First-principles data

| formula | theory | remark | density (d) [g/cm³] | Young's modulus [GPa] | average CN | bond length averaged over all bonds [Å] | formation energy per atom (E_form) [eV per atom] |
|---|---|---|---|---|---|---|---|
| amorphous Te₀.₇₅Ge₀.₂₅ | r2SCAN+rVV10 | a learned potential made the glass | 5.431 | 20.5 | 2.58 | 2.703 | 0.0680 |